Calculated properties

| compound | case | method | minimum H-Co distance from the solute [Å] | minimum H-Si distance from the solute [Å] | q_Bader of the H solute [e] | Voronoi volume of the H solute [Å3] |
|---|---|---|---|---|---|---|
| interstitial H at the Σ5 (310)[001] symmetric tilt grain boundary in fluorite CoSi2 | most stable site, one solute atom per 0.89 nm² | r2SCAN | 1.61 | 1.92 | -0.23 | 9.1 |